Computed values

| compound | symmetry | system | functional | remark | result |
|---|---|---|---|---|---|
| TaN(100) (cubic, clean, distorted) | - | Br atom (bonded to Ta of the surface) of reacted HBr (split into Br (on Ta) and H (on Ta)), coverage 0.65 per nm² | r²SCAN ΔSCF on r²SCAN+rVV10 geometries | not checked against measurements; the thin slab distorts; the surface is metastable, as it has a lower form; the slab is probably too thin, so it may be 0.4 eV off; other products may be lower | core-level Br 3d5/2 binding-energy shift (relative to Br bonded to H in gaseous HBr, after adding the adsorbate-free surface's work function) -5.27 eV; initial-state part of the Br 3d5/2 shift (relative to Br bonded to H in gaseous HBr, after adding the adsorbate-free surface's work function) -1.99 eV; final-state (screening) part of the Br 3d5/2 shift (relative to Br bonded to H in gaseous HBr, after adding the adsorbate-free surface's work function) -3.28 eV |
| an isolated pair of neutral Sn and Te atoms | - | lowest electronic state found, relative to the separate atoms | scalar-relativistic Hartree-Fock | not checked against measurements | interaction energy (0.8 Å apart) 759.5 eV; interaction energy (0.9 Å apart) 486.8 eV; interaction energy (1 Å apart) 308.9 eV; interaction energy (1.1 Å apart) 197.4 eV; interaction energy (1.2 Å apart) 128.1 eV; interaction energy (1.3 Å apart) 84.52 eV |
| interstitially incorporated Li in amorphous La2O3 | - | charge +1, Fermi level at mid-gap, mean over cells' lowest sites | r2SCAN | not checked against measurements; a learned potential made the glass; the glass settled further in some cells | solution energy (against bulk Li) -1.87 eV; solution energy (against a free Li atom) -3.45 eV |
| D022 Al3Ti(112) roughened by a half-monolayer strip of its own atoms between two straight steps | - | steps about 10.8 Å apart, 110 Å² surface cell | r²SCAN + Boltzmann transport | this method missed its lab check on pure metals | diffuseness 1 - p of electron scattering (share of drift momentum lost, 0 if specular) 0.653; added resistivity times thickness per surface of a thick film (averaged over current directions) 16.49 μΩ cm nm; added resistivity times thickness per surface of a thick film (current along [11-1], parallel to the steps) 16.24 μΩ cm nm; added resistivity times thickness per surface of a thick film (current along [1-10], across the steps) 16.69 μΩ cm nm |
| non-polar orthorhombic (Pbcn) HfO2 with Al on 3.12% of the cation sites, Sc on 3.12% of the cation sites and compensating vacancies on 1.56% of the O sites | - | stress-free, one quasi-random Hf30AlScO63 cell | r²SCAN+rVV10 | - | volume per cation site 36.15 Å³ |
| acetylacetone (enol) adsorbed on hydroxylated rutile SnO2(110), with 4.7 terminal OH and 4.7 bridging OH per nm² | - | coverage 0.78 per nm², intact | RPBE-D3//r²SCAN+rVV10 | not checked against measurements; depends on the slab's thickness | adsorption energy (negative if bound) -0.64 eV |
| the gas-phase dissociative electron attachment e⁻ + Ge2H6 → GeH2(GeH3)⁻ + H | - | - | PBE0-D3(BJ)//ωB97X-D3(BJ) | not checked against measurements | thermochemical threshold energy at 0 K 1.33 eV |
| anatase (TiO2) | - | rhodium replacing titanium (Rh(Ti)) | DD-RSH-CAM | - | distance from the Rh atom to its nearest neighbour, O (charge +3) 1.89 Å; displacement of the Rh atom from the lattice site (charge +3) 0.03 Å; distance from the Rh atom to its nearest neighbour, O (charge +1) 1.86 Å; displacement of the Rh atom from the lattice site (charge +1) 0.06 Å; distance from the Rh atom to its nearest neighbour, O (charge 0) 1.86 Å; displacement of the Rh atom from the lattice site (charge 0) 0.06 Å |
| Si-Ge bond-breaking step in wet etching of SiGe (modeled by the SiH(GeH3)(OH)-GeH3 cluster) by liquid water | - | 3 further explicit waters, in pure water, direct path with no adduct | LC-ωPBE-D3(BJ)/SMD//B3LYP-D4 | this method missed its lab check; the change with temperature is unreliable; ωB97M-V's barriers for Ge and SiGe are far above those from measured etch rates | log10 of the Eyring rate per bond in s⁻¹ (80 °C, in pure water) -3.0; log10 of the Eyring rate per bond in s⁻¹ (160 °C, in pure water) -1.6 |
| Cu | Fm-3m | interstitial Cl at the 1/2⟨110⟩ 60° dislocation, Burgers vector 1/2⟨110⟩, line along ⟨110⟩, glide plane (111), one defect per 7.6 Å of line | PBEsol | - | distance from Cl to its nearest atom (at the core) 2.23 Å; Löwdin charge of Cl (at the core) -0.36 e; distance of its best site from the core's centre 1.4 Å; excess Voronoi volume of its best site in the clean core 2.9 % |
| Mg-doped GaN in the planar-constrained layered hexagonal phase (12.5% cation substitution, compensating vacancies at 4.17% of N sites) | - | stress-free, one quasi-random Ga42Mg6N46 cell | HSE06 on r²SCAN+rVV10 geometries | not checked against measurements | energy relative to the wurtzite phase 363.8 meV per formula unit |
| a-Al2O3 (7.2 OH/nm²) | - | reaction C2H3O2* + H2O → AcOH + OH* at a full inhibitor layer of acetic acid (bound by AcOH + OH* → C2H3O2* + H2O; 5.4 per nm²), 1.11 nm² cell | rev-vdW-DF2//r²SCAN+rVV10 | r2SCAN+rVV10 missed its lab check on layers' densities and losses; one patch of a glass that a learned potential made; the slab has a lower form | reaction energy (from the separated reactants to the adsorbed products) 0.43 eV; reaction energy (from the separated reactants to the separated products) 1.03 eV; desorption energy of the gaseous product 0.59 eV |